Simulation summary

Task: estimate the vdW-DF2 result for monoclinic PbGeS2Se2 (C2/m).
Answer: volume 26 Å³ per atom

Task: estimate the PET-OMat-S (machine-learned potential) result for monoclinic Na2TlGaSe6 (Cm).
Answer: shear modulus (Hill average) 7.17 GPa, Young's modulus (Hill average) 19.00 GPa, Poisson's ratio (Hill average) 0.325, longitudinal speed of sound in a polycrystal 2.468 km/s, transverse speed of sound in a polycrystal 1.257 km/s and elastic Debye temperature 136.4 K

Q: What does r²SCAN give for trigonal Ag2TlGaO4 (P-3m1)?
A: The formation energy is -0.9 eV per atom.

Task: estimate the HSE06 result for rhombohedral NaGaIn2Cl6 (R-3).
Answer: formation energy -1.2 eV per atom

Q: What does HISS give for trigonal Ga2Al4P3As3 (P3m1)?
A: The calculated band gap is 2.2 eV.

Q: What does r²SCAN give for rhombohedral Na2SnTeO6 (R3) (+2% uniaxial strain parallel to [0001])?
A: The static dielectric constant is 8.

Q: What does TPSS give for MoPt2Ni (P4/mmm)?
A: The density of states within about 0.2 eV of the Fermi level is 1.056 states/eV per atom and the mean Fermi velocity is 3.997 10⁵ m/s.

Task: estimate the PBEsol result for cubic ZrNi3B (Pm-3m).
Answer: volume 12 Å³ per atom

Q: What does PET-OMat-S+D3(BJ) (machine-learned potential) give for rhombohedral AlTe (R-3m) (initial space group C2/m)?
A: The volume is 31 Å³ per atom.

Task: estimate the SevenNet-l3i5+D3(BJ) (machine-learned potential) result for CsAcSSe (R3m).
Answer: volume 35 Å³ per atom

Q: What does rVV10 give for rhombohedral GdAuSTe (R-3m)?
A: The lowest optical phonon at the zone centre (negative if imaginary) is 22.57 cm⁻¹.

Task: estimate the HSE06 result for Ag2Ga2S3Te (C2).
Answer: calculated smallest direct gap 1.899 eV

Task: estimate the r²SCAN result for tetragonal B3As2Sb (I-4m2) ([001], [110] shear strain component = +2.25%) (remark: without LO-TO splitting).
Answer: highest zone-center phonon frequency 697 cm⁻¹

Task: estimate the HSE06 result for La3Tl3S3TeSe2 (Cm).
Answer: density 6.091 g/cm³, mean distance to the nearest neighbour 3.028 Å, lattice constant a 7.590 Å, lattice constant b 13.15 Å, lattice constant c 8.120 Å and β of the conventional cell 108.3 °

Task: estimate the r²SCAN result for cubic GaVO4 (F-43m).
Answer: lowest optical phonon at the zone centre (negative if imaginary) -58.65 cm⁻¹

Task: estimate the HSE06 result for monoclinic Na2CaHfTe4 (P2/m) (under 6 GPa).
Answer: volume 27 Å³ per atom

Q: What does GAM give for rhombohedral ordered In0.4Ga0.2Al0.4Sb (R3m) (remark: without LO-TO splitting)?
A: The highest zone-center phonon frequency is 296 cm⁻¹.

Q: What does HSE06 give for trigonal LaSc2NC2 (P-3m1)?
A: The volume is 14 Å³ per atom.

Q: What does PBEsol give for rhombohedral CsYSSe (R3m)?
A: The formation energy is -1.8 eV per atom.

Q: What does r²SCAN give for alpha-SnS (+2% uniaxial strain parallel to [001])?
A: The longest distance from S to its first shell of neighbours is 2.641 Å and the mean transverse strain is -0.594 %.

Task: estimate the TASK result for rhombohedral ordered In0.8Al0.2Sb (R3m).
Answer: mean electron effective mass 0.05 electron masses

Q: What does HSE06 give for monoclinic ordered Hg0.5Zn0.5Se (Cm) (under 2 GPa)?
A: The calculated band gap is 1.0 eV.

Q: What does PBEsol give for monoclinic Fr2Na3BrCl4 (Cm)?
A: The transverse speed of sound in a polycrystal is 1.463 km/s and the elastic Debye temperature is 154.5 K.

Q: What does MS0 give for tetragonal ordered Sc0.5Al0.5N (P-4m2) (under 4 GPa)?
A: The volume is 12 Å³ per atom.